{"compound": "tetragonal SrC2", "system": "(001) biaxial strain, ε = -4.5%", "method": "HSE06 hybrid DFT", "lattice parameter a [Å]": 3.926, "c-axis lattice parameter [Å]": 6.853, "D_calc [g/cm³]": 3.510, "mean nearest-neighbor separation [Å]": 1.767, "minimum distance from C to its nearest neighbors [Å]": 1.250, "longest C–X distance (X = first-shell neighbor) [Å]": 1.250, "measured": "unstrained SrC2 (tetragonal, I4/mmm): a = 4.11, c = 6.68 Å, density 3.2 g/cm³"}
{"compound": "CsIn4I5", "space_group": "I4/m, #87", "method": "SevenNet-l3i5 (machine-learned potential)", "E_form [eV per atom]": -0.80}
{"compound": "Cu2ZnPbS4", "space_group": "I-42m", "method": "DFT (PBEsol)", "average volume per atom [Å3/atom]": 20.2}
{"compound": "MgVI4", "space_group": "R-3m", "system": "+3.6% uniaxial strain along [11-20]", "method": "rVV10", "largest local magnetic moment (spin contribution) [μ_B]": 2.783, "strain energy [meV/atom]": 5.797, "longitudinal stress in uniaxial tension (+) or compression (−) [GPa]": 1.508}
{"compound": "HfZrNiS4", "space_group": "Cm, #8", "system": "(001) biaxial strain, ε = +1%", "method": "HISS", "calculated E_g^dir [eV]": 1.241, "strain energy [meV/atom]": 1.932, "mean in-plane stress (negative in compression) [GPa]": 1.595}
{"compound": "Pt2P3N", "space_group": "P21", "method": "rSCAN", "remark": "doubtful", "harmonic average of the effective mass of holes over crystal directions [mₑ]": 0.247}
{"compound": "Mg2Zn3Se4Te", "space_group": "R3m, #160", "system": "ε_[1-100] = -3.6%, uniaxial", "method": "SevenNet-l3i5 (machine-learned potential)", "remark": "without LO-TO splitting", "maximum zone-center phonon frequency (no LO-TO splitting) [cm-1]": 301}
{"compound": "ordered WGe0.5Si1.5", "space_group": "Cm, #8", "method": "DFT-LDA", "calculated bandgap energy [eV]": 0.00}
{"compound": "Bi2O2Te", "space_group": "I4/mmm, #139", "method": "rMS-RPBEl", "average volume per atom [Å3/atom]": 20.5}
{"compound": "ZrAuIn", "space_group": "F-43m, #216", "method": "DFT (PBEsol)", "bulk modulus B [GPa]": 121}
{"compound": "Pb3Sn3SeS5", "space_group": "Cm, #8", "system": "(100) biaxial strain, ε = -1.5%", "method": "r2SCAN meta-GGA", "wavenumber of the lowest-lying optical phonon at the Brillouin zone centre (negative if imaginary) [cm-1]": 41.90}
{"compound": "InAlAsP", "space_group": "P-4m2", "method": "DFT-LDA", "remark": "doubtful: it includes the strain energy of another functional's geometry", "E_form [eV per atom]": -0.35}
{"compound": "Ca2MoInN", "space_group": "P4/mmm", "method": "r2SCAN meta-GGA", "D_calc [g/cm³]": 4.994, "mean nearest-neighbor separation [Å]": 2.455, "lattice parameter a [Å]": 4.998, "c-axis lattice parameter [Å]": 4.060, "avg. NN distance at the Mo site (2 neighbors) [Å]": 2.030}
{"compound": "MoPt", "space_group": "P4/mmm, #123", "method": "MACE-MPA-0 (machine-learned potential)", "wavenumber of the lowest-lying optical phonon at the Brillouin zone centre (negative if imaginary) [cm-1]": 117.2}
{"compound": "Mo4RhPt3", "space_group": "Amm2, #38", "method": "DFT-LDA", "remark": "doubtful: it includes the strain energy of another functional's geometry", "E_form [eV per atom]": -0.33}
{"compound": "RuPdGaAl", "space_group": "F-43m, #216", "method": "HSE03", "average volume per atom [Å3/atom]": 13.6}
{"compound": "CsKLiBi", "space_group": "R3m, #160", "method": "r2SCAN meta-GGA", "calculated bandgap energy [eV]": 0.30}
{"compound": "RhPt2Zn3", "space_group": "P4/mmm, #123", "method": "HSE06 hybrid DFT", "calculated bandgap energy [eV]": 0.00}
{"compound": "Sc4ZrO4", "space_group": "I4/m, #87", "system": "same cell size and shape as Sc4ZrN4", "method": "DFT-LDA", "DOS within ~0.2 eV of E_F [states/eV per atom]": 0.528}
{"compound": "Si", "space_group": "Ia-3", "system": "+1.2% uniaxial strain along [111]", "method": "vdW-DF3-opt1", "strain energy [meV/atom]": 1.276, "longitudinal stress in uniaxial tension (+) or compression (−) [GPa]": 1.836}
{"compound": "RbLiHgF6", "space_group": "P312, #149", "method": "WC", "average volume per atom [Å3/atom]": 17.7}
{"compound": "InGa2Al2As5", "space_group": "R3m, #160", "method": "r2SCAN meta-GGA", "wavenumber of the lowest-lying optical phonon at the Brillouin zone centre (negative if imaginary) [cm-1]": 40.16, "average lattice thermal conductivity at room temperature [W/(m·K)]": 22.35, "lattice thermal conductivity perpendicular to the c axis at room temperature [W/(m·K)]": 27.17, "Tr(κ_L)/3 at room temperature with zero isotopic mass variance [W/(m·K)]": 22.55}
{"compound": "Nb3Mo2Ru", "space_group": "P4/mmm, #123", "method": "TPSS", "E_form [eV per atom]": -0.16}
{"compound": "CaCd2La", "space_group": "Fm-3m", "method": "r2SCAN meta-GGA", "bulk modulus B [GPa]": 43}
{"compound": "BaYAg4", "space_group": "C2/m", "method": "HSE06 hybrid DFT", "calculated bandgap energy [eV]": 0.00}
{"compound": "Ti5VAl2C4", "space_group": "P3m1, #156", "method": "DFT (PBEsol)", "DOS within ~0.4 eV of E_F [states/eV per atom]": 0.360, "modulus of rigidity (Hill average) [GPa]": 137.5, "isotropic Young's modulus in the Voigt–Reuss–Hill (VRH) scheme [GPa]": 326.5, "elastic stiffness coefficient c11 [GPa]": 371.7, "elastic stiffness coefficient c12 [GPa]": 86.96, "elastic stiffness coefficient c13 [GPa]": 83.28}
{"compound": "HgSnSTe", "space_group": "C2/m, #12", "method": "DFT (PBEsol)", "remark": "without LO-TO splitting", "maximum zone-center phonon frequency (no LO-TO splitting) [cm-1]": 171}
{"compound": "VZn2Ga", "space_group": "P4/mmm", "method": "PET-OMat-S (machine-learned potential)", "E_form [eV per atom]": -0.13}
{"compound": "La2PtCu", "space_group": "Amm2, #38", "method": "r²SCAN+SOC", "DOS within ~0.2 eV of E_F [states/eV per atom]": 0.861}
{"compound": "BaSr5SO3Te2", "space_group": "Cm, #8", "method": "GAM", "remark": "doubtful", "m_e* [mₑ]": 0.82}
{"compound": "ordered Si0.5Sn0.5", "space_group": "Cm, #8", "method": "PET-OMat-S (machine-learned potential)", "remark": "without LO-TO splitting", "maximum zone-center phonon frequency (no LO-TO splitting) [cm-1]": 437}
{"compound": "ordered AlP0.6As0.4", "space_group": "Imm2, #44", "system": "under an applied pressure of 2 GPa", "method": "GFN1-xTB (tight binding)", "average volume per atom [Å3/atom]": 20.9}